Simulation summary

[PBE] InAlO₃ in R3m, (0001) in-plane biaxial strain of -2.4%: ΔE vs. the undeformed cell = 15.25 meV atom⁻¹, average in-plane normal stress (+ tensile, − compressive) = -8.966 GPa
[PET-OMat-S (machine-learned potential)] half-Heusler ScNiSb in F-43m, +1% biaxial strain in the (111) plane: ΔE vs. the undeformed cell = 2.427 meV atom⁻¹, average in-plane normal stress (+ tensile, − compressive) = 1.965 GPa
[LAK] CuAu-type InGaP₂, (001) in-plane biaxial strain of +3%: ΔE vs. the undeformed cell = 12.85 meV atom⁻¹, average in-plane normal stress (+ tensile, − compressive) = 2.965 GPa
[PBEsol] Si₂GeSn in Pmm2, ε_biax = +2.25% in the (001) plane, all other strains zero: ΔE vs. the undeformed cell = 11.13 meV atom⁻¹, average in-plane normal stress (+ tensile, − compressive) = 3.249 GPa
[PBEsol] ZnO (zinc monoxide) in F4̄3m, (001) in-plane biaxial strain of -1.2%: ΔE vs. the undeformed cell = 1.132 meV atom⁻¹, average in-plane normal stress (+ tensile, − compressive) = -1.226 GPa
[MACE-MPA-0 (machine-learned potential)] MgO in Fm-3m, +1.5% shear strain between [110] and [001]: ΔE vs. the undeformed cell = 0.919 meV atom⁻¹, stress in shear = 2.038 GPa
[PET-MAD-S 1.6 (machine-learned potential)] InP (indium monophosphide), ε_biax = -1.5% in the (001) plane, all other strains zero: ΔE vs. the undeformed cell = 5.275 meV atom⁻¹, average in-plane normal stress (+ tensile, − compressive) = -2.254 GPa
[PET-OMat-S (machine-learned potential)] AlSb (aluminium antimonide), ε_biax = +4.5% in the (001) plane, all other strains zero: ΔE vs. the undeformed cell = 37.78 meV atom⁻¹, average in-plane normal stress (+ tensile, − compressive) = 4.051 GPa
[MACE-MPA-0 (machine-learned potential)] β-trilithium antimonide, under uniaxial strain of +1.6% in the [110] direction: ΔE vs. the undeformed cell = 0.901 meV atom⁻¹, tension-positive uniaxial stress = 1.012 GPa
[PBEsol] zinc-blende GaAs in F-43m, +2.4% uniaxial strain along [110], other dimensions held: ΔE vs. the undeformed cell = 5.188 meV atom⁻¹, tension-positive uniaxial stress = 2.987 GPa
[GFN1-xTB (tight binding)] GaN (gallium mononitride), under uniaxial strain of -2% in the [0001] direction: ΔE vs. the undeformed cell = 3.010 meV atom⁻¹, tension-positive uniaxial stress = -3.725 GPa
[PET-OMat-S (machine-learned potential)] Ba₂NH (barium hydride nitride) in R3̄m, (0001) in-plane biaxial strain of +0.5%: ΔE vs. the undeformed cell = 0.302 meV atom⁻¹, average in-plane normal stress (+ tensile, − compressive) = 0.390 GPa
[vdW-DF-cx] Ge3Si in P-4m2, +3% biaxial strain in the (001) plane: ΔE vs. the undeformed cell = 15.24 meV atom⁻¹, average in-plane normal stress (+ tensile, − compressive) = 3.430 GPa
[CHGNet 0.3.0 (machine-learned potential)] nickeline (NiAs) in P63/mmc, -0.75% uniaxial strain along [0001]: ΔE vs. the undeformed cell = 0.233 meV atom⁻¹, tension-positive uniaxial stress = -0.620 GPa
[r2SCAN] GaAl2NP2 in P3m1, -1.5% biaxial strain in the (0001) plane: ΔE vs. the undeformed cell = 5.609 meV atom⁻¹, average in-plane normal stress (+ tensile, − compressive) = -3.559 GPa
[BLYP] AlB₂N₂P in P3m1, ε_biax = -3% in the (0001) plane, all other strains zero: ΔE vs. the undeformed cell = 26.90 meV atom⁻¹, average in-plane normal stress (+ tensile, − compressive) = -15.16 GPa
[Stillinger-Weber (force field)] Zn₂SSe in P3m1, ε_biax = +1.6% in the (0001) plane, all other strains zero: ΔE vs. the undeformed cell = 6.002 meV atom⁻¹, average in-plane normal stress (+ tensile, − compressive) = 2.731 GPa
[PBEsol] B2 AgCd, under uniaxial strain of -2.4% in the [111] direction (remark: doubtful): ΔE vs. the undeformed cell = 4.613 meV atom⁻¹
[rigid-ion Morse (force field)] rock-salt strontium monoxide, (001) in-plane biaxial strain of -3%: ΔE vs. the undeformed cell = 20.91 meV atom⁻¹, average in-plane normal stress (+ tensile, − compressive) = -7.155 GPa
[optB86b-vdW] ScInN₂ in R3̄m, +5.4% shear deformation between [0001] and [11̄00]: ΔE vs. the undeformed cell = 9.239 meV atom⁻¹, stress in shear = 4.527 GPa
[PBE] B2NAs in P-4m2, +3% uniaxial strain along [110]: ΔE vs. the undeformed cell = 8.995 meV atom⁻¹, tension-positive uniaxial stress = 10.04 GPa
[LDA] wurtzite ZnTe in P63mc, +1.6% uniaxial strain along [0001]: ΔE vs. the undeformed cell = 2.038 meV atom⁻¹, tension-positive uniaxial stress = 1.500 GPa
[PBE+D3] cubic boron monoarsenide in F4̄3m, under uniaxial strain of +2.4% in the [111] direction: ΔE vs. the undeformed cell = 7.612 meV atom⁻¹, tension-positive uniaxial stress = 7.248 GPa
[MEAM (force field)] 3C-carborundum in F4̄3m, (110) in-plane biaxial strain of +3%: ΔE vs. the undeformed cell = 25.55 meV atom⁻¹, average in-plane normal stress (+ tensile, − compressive) = 12.84 GPa